Calculated properties

| crystal | symmetry | case | method | remark | formation energy [eV] |
|---|---|---|---|---|---|
| ZrTi2Sn2S10 | No. 156 | neutral Li interstitial defect, 45-atom cell, from the pure elements | PET-MAD-S 1.6+D3(BJ) (machine-learned potential) | - | -2.5 |
| Sr8Pd5Au | No. 82 | neutral native Au interstitial, 28-atom cell, from the pure elements | DFT (PBEsol) | doubtful: the cell, or its vacuum, may be too small for this result | -0.6 |
| WTlOBr4 | No. 12 | neutral Br vacancy (site 1 of 2), 28-atom cell, from the pure elements | rVV10 | - | 2.6 |
| barium metaplumbate | No. 74 | neutral Xe interstitial defect, 30-atom cell, from the pure elements | BEEF-vdW | doubtful: it includes the strain energy of another functional's geometry | 8.8 |
| K3CrO8 | I-42m | neutral Li interstitial, 24-atom cell, from the pure elements | r2SCAN meta-GGA | doubtful | -0.9 |
| La2NiGeO6 | No. 12 | neutral La vacancy, 30-atom cell, from the pure elements | HSE06 hybrid DFT | not the ground state; doubtful: it includes the strain energy of another functional's geometry | 13.1 |
| In2AsSb | No. 1 | neutral As vacancy (site 2 of 2), 32-atom cell, from the pure elements | PET-OMat-S (machine-learned potential) | - | 2.0 |
| RbKAuP | No. 38 | neutral K-on-Au antisite defect, 32-atom cell, from the pure elements | HSE06 hybrid DFT | doubtful: it includes the strain energy of another functional's geometry | 2.1 |
| LaCoPoO6 | No. 149 | neutral O vacancy, 27-atom cell, from the pure elements | r2SCAN meta-GGA | - | 2.1 |
| CrPSe4 | No. 2 | neutral Se vacancy (site 2 of 4), 36-atom cell, from the pure elements | HSE06 hybrid DFT | doubtful: it includes the strain energy of another functional's geometry | 0.8 |
| InGa3Al4As8 | No. 6 | neutral As vacancy (site 7 of 8), 64-atom cell, from the pure elements | DFT (PBEsol) | - | 2.9 |
| Cs2NaAlF6 | No. 225 | neutral Na-on-Al antisite defect, 40-atom cell, from the pure elements | SevenNet-0 (machine-learned potential) | - | 8.5 |
| CsRbAg2ZrTe4 | No. 3 | neutral Ag vacancy (site 2 of 2), 36-atom cell, from the pure elements | PET-OMat-S (machine-learned potential) | - | 0.9 |
| In4Ga2Te3Se3 | P3m1 | neutral Se vacancy (site 3 of 3), 36-atom cell, from the pure elements | r²SCAN+D3(BJ) | - | 2.9 |
| In7GaP7Sb | No. 8 | neutral In vacancy (site 5 of 7), 32-atom cell, from the pure elements | MS-PBEl | doubtful: it includes the strain energy of another functional's geometry | 3.5 |
| Ru2CoCu | No. 187 | neutral Ru-on-Cu antisite defect, 36-atom cell, from the pure elements | SOGGA | doubtful: it includes the strain energy of another functional's geometry | -0.2 |
| SnSi4C | No. 8 | neutral Sn vacancy (next to 4 Si), 36-atom cell, from the pure elements | MACE-MPA-0 (machine-learned potential) | - | 0.5 |
| GaBAs2 | No. 42 | neutral Ga-on-B antisite defect (site 1 of 2), 32-atom cell, from the pure elements | PET-OMAD-S (machine-learned potential) | - | -0.4 |
| Si8CGe7 | No. 8 | neutral Ge-on-Si antisite defect (site 2 of 6), 32-atom cell, from the pure elements | PET-OMat-S (machine-learned potential) | - | 0.0 |
| Pb5Se3Te2 | No. 71 | neutral Pb vacancy (site 3 of 3), 30-atom cell, from the pure elements | DFT-LDA | - | 1.7 |
| Cu11Sb3 | No. 6 | neutral Sb-on-Cu antisite defect (site 1 of 11), 28-atom cell, Cu-rich | DFT-LDA | doubtful: it includes the strain energy of another functional's geometry | 1.0 |
| SrMg6La5 | No. 12 | neutral La vacancy (site 2 of 3), 24-atom cell, from the pure elements | r²SCAN+SOC | doubtful: it includes the strain energy of another functional's geometry | 1.8 |
| In2Ga5Sb7 | No. 1 | neutral Sb vacancy (site 3 of 7), 28-atom cell, from the pure elements | r²SCAN+D3(BJ) | - | 2.5 |
| Hf2PdNi3Al2 | No. 156 | neutral native Pd interstitial, 32-atom cell, from the pure elements | r2SCAN meta-GGA | - | 0.3 |